DFT results

| Compound | Case | Method | d_min(N-Ru) at the N solute [angstrom] | Q_Bader(N solute) [e] | Site volume of the N solute from Voronoi tessellation [Å^3] |
|---|---|---|---|---|---|
| nitrogen at the (11-21)[1-100] symmetric tilt grain boundary in hcp ruthenium | most stable site, one solute atom per 0.84 nm² | r²SCAN | 1.92 | -1.07 | 8.6 |